Formula, Symmetry, Case, Functional, Remark, Result
RuAl (ruthenium aluminide), #221, "atomic chlorine adsorbed on the (110) surface, surface: vicinal (5 4 -1) (no reconstruction), step-edge direction: [1-11], terrace width: 10.9 Å, coverage: 1 Cl per 10.3 Å of step", RPBE on rescaled PBEsol geometries, the same calculation in r2SCAN+rVV10 missed its lab check, "binding energy to the step (from its best terrace site to its best step site, positive if it gathers at steps) 0.41 eV; change in the step energy per length (on moving the Cl from the terrace to the step) -39 meV/Å; log10 of the ratio of its best step site's occupancy to its best terrace site's (dilute Boltzmann estimate at 25 °C) 6.9; log10 of the ratio of its best step site's occupancy to its best terrace site's (dilute Boltzmann estimate at 200 °C) 4.4; log10 of the ratio of its best step site's occupancy to its best terrace site's (dilute Boltzmann estimate at 400 °C) 3.1"
GaP (gallium phosphide), -, "pair made of a silicon substitutional on gallium and a tellurium substitutional on phosphorus, charge state +1, total spin 1/2, approximate point group C3v", r2SCAN on HSE06 geometries, this charge is never the stable one, net spin on all the Ga atoms 0.28 electrons; net spin on all the P atoms 0.28 electrons; net spin on all the Si atoms 0.41 electrons; net spin on all the Te atoms 0.03 electrons